{"compound": "AlAg2", "space_group": "Pmmn", "method": "MS0", "electronic density of states near the Fermi level (within about 0.2 eV) [states/eV per atom]": 0.306}
{"compound": "Sc4P3Bi", "space_group": "Pm-3m", "method": "r²SCAN", "cell volume per atom [Å^3/atom]": 21.0}
{"compound": "V6C3N", "space_group": "R3", "method": "PBEsol", "cell volume per atom [Å^3/atom]": 9.9}
{"compound": "Hg2Cd4SeTe5", "space_group": "Cm", "system": "3 GPa", "method": "PET-OMat-S (machine-learned potential)", "cell volume per atom [Å^3/atom]": 33.0}
{"compound": "TiSc4AsTe2", "space_group": "P2/m", "method": "HSE06", "remark": "not the ground state", "calculated energy gap [eV]": 0.00}
{"compound": "AlInCu2O4", "space_group": "P2/m", "system": "under biaxial strain of +1% in the (100) plane", "method": "r²SCAN", "cell volume per atom [Å^3/atom]": 11.9}
{"compound": "MoCuO4", "space_group": "Cmmm", "method": "HSE06", "lowest q = 0 optical phonon frequency ν_opt (minus sign if imaginary) [cm-1]": -307.0}
{"compound": "AuCuK2I6", "space_group": "I4/mmm", "method": "rSCAN", "remark": "doubtful: it includes the strain energy of another functional's geometry", "heat of formation [eV/atom]": -0.86}